With HISS, we obtain for a sheet of Bi5SbS2Te7 (Cm) (2 layers) (remark: doubtful) an electron affinity χ of 4.5 eV.
Calculations on the (010) face of Cd₃HgS₃Se (No. 8) (8.4 Å thick layer) with vdW-DF2 yield an electron affinity χ of 4.9 eV.
Calculations on the (100) face of CuGa₂AsSe₂ (No. 36) (11.9 Å thick layer) with PBEsol yield an electron affinity χ of 4.0 eV.
Calculations on the (100) surface of Hg5S3Se2 (C2) (14.2 Å film) with PBEsol yield an electron affinity χ of 5.1 eV.